Simulation summary

compound, symmetry, theory, net magnetic moment μ [Bohr magnetons per atom]
Co4Ni3Pt3, Cmmm, HSE, 1.20